| Crystal | Symmetry | Case | Theory | Remark | Result |
|---|---|---|---|---|---|
| monoclinic HfO2 | P21/c | C on O's site next to W on Hf's site, charge 0, on the O site with 3 Hf at 2.04 to 2.14 Å, atom: C with 1 W at 1.77 Å and 2 Hf at 2.20 to 2.26 Å, part of the defect | r2SCAN ΔSCF | such values missed their lab check | C 1s XPS chemical shift vs. interstitial C (q = +4) -10.34 eV; initial-state contribution to the C 1s core-level shift relative to interstitial C in charge state +4 -8.97 eV; final-state relaxation contribution to the C 1s BE shift (reference: C interstitial at charge +4) -1.37 eV |
| low-cristobalite SiO2 (101) facet terminated by single silanols at 4.9/nm² | - | C atom (in C5H5Ni; bonded to H, 2 C and Ni; one of 5 alike) of the adsorbed product of the step O-H* + NiCp2 → O-Ni(C5H5)* + CpH, coverage 0.61 per nm² | HSE06 ΔSCF on r2SCAN+rVV10 geometries | not checked against measurements; the product may have lower forms | XPS chemical shift of C 1s vs. C bonded to 4 H in CH4(g) -0.21 eV |
| hydroxylated (1-102)-oriented α-Al2O3 slab with 4.1 singly coordinated and 4.1 bridging OH groups per nm² | - | C atom (bonded to 2 O and C, and to O of the surface) of intact adsorbed acetic acid, coverage 0.82 per nm² | r2SCAN ΔSCF on r2SCAN+rVV10 geometries | not checked against measurements; a bond of the surface opens | ΔEB(C 1s) relative to C coordinated by 2 O and one C in AcOH gas -0.66 eV; ΔBE_initial-state(C 1s) vs. C bonded to 2 O and C in AcOH(g) 1.17 eV; core-hole screening contribution to the C 1s binding energy shift with respect to C bound to 2 O and another C in gaseous AcOH -1.83 eV |